Calculated properties

ωB97M(2) with measured sublimation enthalpies predicts that the reaction Co(EtCp)2(g) + 28/3 O3(g) → Co(s) + 14 CO2(g) + 9 H2(g) (remark: the same calculation in ωB97M-V missed its lab check) has a reaction enthalpy at 298 K of -73.88 eV. r²SCAN ΔSCF on r²SCAN+rVV10 geometries predicts that a surface Si atom (bonded to Si and 2 Ge, and to N of the adsorbate; 1.9 Å below the adsorbate-free surface's top heavy atom) beside reacted Hf(NMe2)4 (turned into C8H24ClHfN4 (with Cl from the slab, on Si)) on (2×1)-reconstructed Si0.5Ge0.5(100) with each dimer atom capped by a single Cl (surface concentration Γ = 0.82 nm⁻²) (remark: its lab check passed, but had no case like this; one random arrangement of the alloy; other products may be lower) has an initial-state part of the Si 2p3/2 shift (relative to the substrate's own line) of 0.56 eV. PBEsol on r²SCAN geometries predicts that Mn migration by the vacancy mechanism in MoSi2 (space group I4/mmm) (on Mo's site, paired with a vacancy of Mo) (remark: not checked against measurements; may not be converged with the cell's size) has a solute-vacancy binding energy (positive if they attract) of 0.14 eV. r²SCAN + T-matrix and Boltzmann transport predicts that the point defect Mo_{i} in cubic boron monoarsenide (space group F-43m) (uncharged) (remark: this method missed its lab check) has a lattice thermal conductivity at 300 K (1e17 defects/cm³) of 1380 W/(m K), a lattice thermal conductivity at 300 K (1e18 defects/cm³) of 978 W/(m K), a lattice thermal conductivity at 300 K (1e19 defects/cm³) of 320 W/(m K) and a lattice thermal conductivity at 300 K (1e20 defects/cm³) of 87.0 W/(m K). HSE06 gives Co on Ge's site in diamond-cubic Ge (space group Fd-3m) (at the measured lattice, charge 0, spin 1/2, about C3v symmetry, nucleus: Co with 4 Ge at 2.35 to 2.38 Å, part of the defect and with the most spin) (remark: transition-metal guests' couplings missed their lab check; may be spin-contaminated; the orbital term is left out, and may be large) an isotropic ⁵⁹Co hyperfine coupling a of -127 MHz and an axial ⁵⁹Co hyperfine coupling b (A∥ = a + 2b) of 44.2 MHz. DD-PBE0 on HSE06 geometries predicts that a N_{O}-N_{O} pair in hafnium zirconate (space group Pc) (polar orthorhombic phase, Hf and Zr in alternate (001) planes, charge +1, spin 1/2, on the O site with 1 Hf and 2 Zr at a mean 2.11 Å and the O site with 1 Hf and 2 Zr at a mean 2.11 Å, about C1 symmetry, nucleus: Zr with 6 O at 2.11 to 2.34 Å and 1 N at 2.19 Å, 3.03 Å from the atom with the most spin) (remark: the isotropic part is numerically unsure by about 3 MHz; the isotropic part lacks core polarization) has an isotropic ⁹¹Zr hyperfine coupling a of -56.6 MHz. LAK with a full core hole on r²SCAN geometries predicts that the mean spectrum of 8 random O atoms in amorphous Ga-Zn oxide (Ga:Zn = 1:1) (defect-free, quenched sample 2, 1 eV broadening, energy scale calibrated to ZnO's measured peak) (remark: not checked against measurements; a learned potential made the glass) has a peak cross-section of the O K-edge absorption (1st of 2 peaks) of 0.96 Mb and a peak cross-section of the O K-edge absorption (2nd of 2 peaks) of 0.86 Mb. r²SCAN+rVV10 gives a slab model of the monoclinic Hf0.5Zr0.5O2 (-111) surface (P21/c, free-standing, 6 cation layers) (Hf/Zr alternating planes, bare surfaces, 1 Ca_Hf and 1 V_O per 44 Å² cell, dopants in the central layers) (remark: not checked against measurements) a mean effective coordination number of Ca of 5.9, a mean bond length of Ca of 2.284 Å, a mean Bader charge of Ca of 1.58 e, a shortest distance from Ca to O vacancy of 1.96 Å and a mean change in the bond vectors far from the dopants of 0.05 Å.